Computed values

DFT-PBEsol run on Ga3NPSb (Imm2) finished: frequency of the lowest Γ-point optical mode (negative values denote imaginary frequencies) = 49.12 cm-1
DFT-PBEsol run on SrIrSi (P4/nmm), (100) surface, 10.2 Å film (remark: doubtful) finished: electronic density of states near the Fermi level (within about 0.2 eV) = 0.625 states/eV per atom
DFT-r2SCAN run on TiMo3N4 (P63/mmc), C substituting for N (next to 6 Mo), 4.17% C finished: electronic density of states near the Fermi level (within about 0.4 eV) = 0.445 states/eV per atom
r2SCAN+rVV10 run on monoclinic Ge8SSe7 (Pm), I incorporated on the Se sublattice (I_{Se}) (site 3 of 5), 1/14 substitution finished: lattice constant a = 4.525 Å, b-axis length = 7.545 Å, cell length c = 11.01 Å, average distance from the dopant site to its 3 nearest neighbors = 2.994 Å, lattice volume change on a per-atom basis = 0.608 %
PET-MAD-S 1.6 (machine-learned potential) run on orthorhombic Sn3CaSe4 (Cmmm), neutral Sn-on-Se antisite (Sn_{Se}) (next to 1 Ca and 5 Sn), 32-atom supercell, referenced to the pure elements finished: E_form = 2.46 eV
DFT-r2SCAN run on tetragonal AuNiPt4 (P4/mmm), (1 1 0) surface plane, d_slab = 7.8 Å finished: magnetic moment = 0.32 μB per atom
MS-B86bl run on Te2SeO7 (Pmn21), sheet, 2 layers finished: EA = 4.68 eV
BEEF-vdW run on monoclinic Ni2Co5RuFe2 (Cm) (remark: doubtful: it includes the strain energy of another functional's geometry) finished: E_f = 0.10 eV/atom
DFT-r2SCAN run on monoclinic Nb5Ta3P8 (Cm), neutral P-on-Nb antisite (P_{Nb}) (site 2 of 5), 32 atoms per supercell finished: electronic density of states near the Fermi level (within about 0.4 eV) = 0.323 states/eV per atom
DFT-r2SCAN run on FeB-type zirconium monogermanide, (1 1 0) surface plane, d_slab = 6.8 Å finished: workfunction = 3.63 eV
DFT-PBEsol run on rhombohedral Ag2CaLi2As2 (R-3m), (10-11) surface plane, d_slab = 11.2 Å finished: EA = 3.40 eV
DFT-HSE06 run on tetragonal Al2NiRhLa (P4/nmm), (1 0 0) surface plane, d_slab = 6.4 Å (remark: doubtful) finished: electronic density of states near the Fermi level (within about 0.2 eV) = 0.549 states/eV per atom
HSEsol run on InBN2 (I-42d), (110) surface, 6.3 Å film (remark: doubtful: it includes the strain energy of another functional's geometry) finished: E_surf = 1.44 J/m2
DFT-r2SCAN run on hexagonal pentatitanium trisilicide, Cd incorporated on the Ti sublattice (Cd_{Ti}) (15-fold site), 1/20 substitution finished: lattice constant a = 7.452 Å, cell length c = 5.145 Å, average distance from the dopant site to its 15 nearest neighbors = 3.057 Å, lattice volume change on a per-atom basis = 0.813 %
DFT-HSE06 run on orthorhombic HfCuTlSe3 (Cmcm), Cd incorporated on the Tl sublattice (Cd_{Tl}), 16.7% Cd-doped finished: calculated largest energy gap near the Fermi level = 0.615 eV, calculated energy of the lowest unoccupied state relative to the highest occupied state = 0.000 eV
DFT-PBEsol run on NaCl-type tin telluride, Ta incorporated on the Sn sublattice (Ta_{Sn}), 1/16 substitution (remark: doubtful: the moment doesn't fit the electron count, so bands are partly filled on this k-mesh) finished: net spin magnetization integrated over the cell = 2.549 μ_B, maximum spin magnetic moment on a single atom = 1.319 μ_B
EAM (force field) run on trigonal Al2MoTi3 (P-3m1), (11-20) surface plane, d_slab = 8.9 Å finished: E_surf = 1.23 J/m2
DFT-HSE06 run on rhombohedral CeRbSe2 (R-3m) finished: magnetic moment = 0.25 μB per atom
DFT-HSE06 run on cubic TlHgKTe (F-43m), (1 1 0) surface plane, d_slab = 5.7 Å finished: mean NN distance = 3.295 Å, z_max − z_min of the slab's atomic positions = 4.245 Å, shortest interatomic distance d_min = 3.145 Å
PET-MAD-S 1.6 (machine-learned potential) run on Cd3ZnS4 (Amm2), neutral Zn interstitial, 32-atom cell, from the pure elements finished: E_form = 2.41 eV
DFT-HSE06 run on orthorhombic In4ZnBa (Cmcm), (1 1 0) surface plane, d_slab = 9.0 Å (remark: doubtful) finished: electronic density of states near the Fermi level (within about 0.2 eV) = 0.322 states/eV per atom
HSEsol run on tetragonal AlZnLa (P4/nmm), Ga incorporated on the Al sublattice (Ga_{Al}), 1/8 substitution finished: electronic density of states near the Fermi level (within about 0.4 eV) = 0.599 states/eV per atom
DFT-HSE06 run on LaTe2S, neutral missing La atom (v_{La}) in a sheet, 32-atom supercell, referenced to the pure elements (remark: doubtful: it includes the strain energy of another functional's geometry) finished: E_form = 7.48 eV
GW (G0W0 from PBEsol) run on orthorhombic B2NP (Pmn21), (1 0 0) surface plane, d_slab = 7.2 Å finished: calculated band gap = 3.01 eV